DFT results

At the r2SCAN+rVV10 level, Cl8PbTl2 [C2/m] shows an electrons per atom (filled shells, Cl 3p) of 5.4 and a band centre from the valence band top (filled shells, Cl 3p) of -1.48 eV.
According to DFT (r2SCAN), CaPtZn [Cmcm] has an electrons per atom (filled shells, Pt 5d) of 9.5, a band centre from the Fermi level (filled shells, Pt 5d) of -3.14 eV, an electrons per atom (filled shells, Zn 3d) of 10 and a band centre from the Fermi level (filled shells, Zn 3d) of -7.40 eV.